First-principles data

* amorphous 3:1:1 indium-gallium-zinc oxide, Ga atom (bonded to 5 O; to 4 O without the defect; 3.65 Å from the defect) at an O vacancy (charge +2; the missing O was bonded to 1 In and 2 Ga; nearest metals Ga at 2.0 Å, In at 2.1 Å, Ga at 2.3 Å, Zn at 2.7 Å and In at 3.4 Å): LAK on r²SCAN geometries (remark: such values missed their lab check; a learned potential made the glass) quadrupole coupling C_Q of ⁷¹Ga 16.8 MHz
* wurtzite GaN, N-on-Ga antisite, charge +2, Cs symmetry, local vibrational mode: the 3rd highest of 7: DFT-r2SCAN share of the mode's kinetic energy (on an N 1.41 Å from the defect's N, the higher in share of 2 such) 0.30, share of the mode's kinetic energy (on an N 1.41 Å from the defect's N, the lower in share of 2 such) 0.29, share of the mode's kinetic energy (on an N 1.30 Å from the defect's N) 0.25, share of the mode's kinetic energy (on the defect's N) 0.14
* SiMe3(NMe2) adsorbed on fluorinated α-Al2O3(0001), with 15.3 bridging F per nm², adsorbed as the whole molecule, 0.73 per square nanometre: r²SCAN+rVV10 deformation energy of the surface 0.01 eV, deformation energy of the adsorbate 0.02 eV, interaction energy of the deformed adsorbate and surface -0.52 eV, nonlocal dispersion term of the adsorption energy -0.38 eV
* a-InGaZnO4 (cooling rate 270 K/ps), In atom (bonded to 4 O; to 5 O without the defect; 3.97 Å from the defect) at an O vacancy holding two H (charge +2; as one H on metal and a hydroxyl; the missing O was bonded to 2 Ga and 1 Zn; nearest metals Ga at 1.8 Å, Zn at 1.9 Å, Ga at 2.4 Å, In at 2.8 Å and Zn at 3.6 Å): LAK on r²SCAN geometries (remark: such values missed their lab check, which had only other elements; a learned potential made the glass; includes a lasting rearrangement of the glass) quadrupole coupling C_Q of ¹¹⁵In -272 MHz
* bare C54-TiSi2(001), tetrakis(dimethylamido)hafnium adsorbed on a full inhibitor layer of bis(dimethylamino)dimethylsilane (bound by SiMe2(NMe2)2 → SiC4H12N* + C2H6N*; 1.3 per nm²), less one molecule per cell,, 1.57 nm² cell: rev-vdW-DF2//r²SCAN+rVV10 (remark: not checked against measurements; includes a rearrangement of the surface; the slab has a lower form) molecular adsorption energy (negative if bound) -2.91 eV
* amorphous SiO2 with a surface OH density of 4.1 nm⁻², surface O atom (bonded to H and Si, and to Ta of the adsorbate; donating an H bond to O; 0.1 Å below the adsorbate-free surface's top heavy atom) beside intact adsorbed TaF5, surface concentration Γ = 0.69 nm⁻²: r²SCAN on r²SCAN+rVV10 geometries (remark: one small patch, and a learned potential made the glass; the surface is metastable, as it has a lower form) Bader charge of O (ground state) -1.49 e, Bader charge of O (with the core hole, counting its charge) -0.87 e
* ZB InP, O incorporated on the P sublattice, charge +1, defect conc. 1E20 cm-3, w/o free-carrier scattering: PBEsol (partly with r²SCAN force constants) + T-matrix and Boltzmann transport (remark: the same calculation in r2SCAN missed its lab check on dopants that give free carriers; the defect's scattering is probably a little low; the change in the bonds probably reaches beyond the atoms calculated) mean phonon-defect scattering rate (0.5 THz) 0.0053 ns⁻¹, mean phonon-defect scattering rate (1 THz) 0.32 ns⁻¹, mean phonon-defect scattering rate (1.5 THz) 5.7 ns⁻¹, mean phonon-defect scattering rate (2 THz) 46 ns⁻¹, mean phonon-defect scattering rate (3 THz) 10 ns⁻¹
* amorphous In2O3, In atom (bonded to 5 O; 2.24 Å from the defect) at interstitial H (charge -1; as a hydroxyl; nearest metals In at 2.2 Å, In at 2.4 Å, In at 2.5 Å, In at 3.0 Å and In at 3.4 Å): DFT-r2SCAN (remark: such values missed their lab check, which had only other elements; a learned potential made the glass; it may ionize in a larger cell; metals trap two of the electrons, and in HSE06 such forms are almost never as stable as charge +1) quadrupole coupling C_Q of ¹¹⁵In 314 MHz, field-gradient asymmetry η 0.76
* reaction MoOCl4(g) + 5 SiH3N(CH3)2(g) → MoSi2(s) + 5 CH3NCH2(g) + 2 SiCl2(g) + SiO(g) + 10 H2(g): ωB97M(2) with measured sublimation enthalpies and rev-vdW-DF2's formation energy of the solid (remark: the same calculation in ωB97M-V missed its lab check) reaction enthalpy at 298 K 6.04 eV
* the reaction Ta(CH3)3Cl2(g) + 5 AlI3(g) → Ta(s) + 3 Al(CH3)I2(g) + 2 AlClI2(g) + 5/2 I2(g): RPBE//rev-vdW-DF2 (remark: this method missed its lab check, putting depositions too far uphill) electronic reaction energy 3.32 eV, reaction free energy with each gas at 1 bar (200 °C) 2.18 eV, reaction free energy with each gas at 1 bar (300 °C) 1.94 eV, reaction free energy with each gas at 1 bar (400 °C) 1.71 eV
* interstitial O in amorphous In-Zn oxide (In:Zn = 5:1), at a site where it rests at charge 0 as a peroxide ion, with O bonded to In at 2.19 Å, In at 2.20 Å, In at 2.64 Å, and O bonded to In at 2.13 Å, In at 2.29 Å: DFT-HSE06 (remark: a learned potential made the glass; not checked against measurements, and a related check on crystals missed; a single hole may be bound too weakly; one site in one model; includes a lasting rearrangement of the glass) effective correlation energy U -0.62 eV
* B at the W Σ3 (111) symmetric tilt GB with [1-10] tilt axis (bcc), substitutional at the most compressed W site, one solute per 0.70 nm²: DFT-r2SCAN (remark: this method missed its lab check) segregation energy from an interstitial site in bulk W (negative if bound) -2.09 eV
* Ce-doped monoclinic HfO2 (P21/c) with 6.25% of cation sites substituted, epitaxially strained to the (111) plane of the polar phase at +2% biaxial strain, in its own lowest-energy orientation, single Hf30Ce2O64 SQS: DFT-r2SCAN (remark: not checked against measurements) mean static permittivity (at fixed strain) 19.8, static permittivity normal to the film (at fixed strain, with its long axis at about 55° to the film's normal, its twofold axis at about 55° to the film's normal and the normal within its obtuse angle) 20.8, mean optical permittivity 4.83, lowest principal static permittivity (at fixed strain) 16.7, middle principal static permittivity (at fixed strain) 21.0, highest principal static permittivity (at fixed strain) 21.9
* freestanding ZrO2 membrane with (110) faces and 8 cation layers, derived from the monoclinic P21/c polymorph, NH3 coverage of 3 per 39 Å² on each side: one-shot HSE06 on r²SCAN+rVV10 orbitals and geometries (remark: not checked against measurements; some molecules are loosely bound and turn easily; sensitive to the arrangement of H; the k-mesh can miss a band edge) ionisation energy (mean of both faces) 6.12 eV, electron affinity (mean of both faces) 0.89 eV, calculated band gap (counting any surface states) 5.23 eV
* LiPd2Tl (space group I4/mmm): r²SCAN + Boltzmann transport with electron-phonon scattering (remark: this method missed its lab check) phonon-limited resistivity at 295 K (along a) 8.02 μΩ cm, phonon-limited resistivity at 295 K (along c) 3.06 μΩ cm, phonon-limited resistivity at 295 K (from the conductivity's mean over directions) 5.20 μΩ cm, electron mean free path at 295 K, as ρλ over the phonon-limited resistivity 23.0 nm
* amorphous 1:1:4 indium-gallium-zinc oxide, O atom (bonded to 1 Ga and 2 Zn; 2.88 Å from the defect) at an O vacancy holding two H (charge 0; as two H on metals; the missing O was bonded to 4 Zn; nearest metals Zn at 1.9 Å, Zn at 2.0 Å, Zn at 2.1 Å, Zn at 2.1 Å and Zn at 3.7 Å): DFT-r2SCAN (remark: such values missed their lab check; a learned potential made the glass; includes a lasting rearrangement of the glass; the sign means little, as η is near 1) quadrupole coupling C_Q of ¹⁷O -4.90 MHz, field-gradient asymmetry η 0.95